First-principles data

AgYLiP₂ (Pmmm, No. 47) / vdW-DF-cx / E_form -0.73 eV per atom